YZn2Ga (space group P6_3/mmc), (10-10) face, 11.1 Å thin film | PBEsol | D(E) averaged from about 0.2 eV below to about 0.2 eV above EF: 0.357 states/eV per atom
CdHg2SeTe2 (space group C2), silver substitutional on mercury (next to 2 Se and 2 Te), substituted fraction x = 1/10 | SCAN0 (remark: doubtful) | net spin magnetization integrated over the cell: 3 μ_B
CuPt-ordered GaP0.5As0.5, (11-20) face, 3.9 Å thin film | PBEsol | E_surf: 0.61 J m⁻²
LaFe2Si (space group R-3m), (11-20) face, 8.1 Å thin film | r²SCAN+rVV10 | work function: 3.69 eV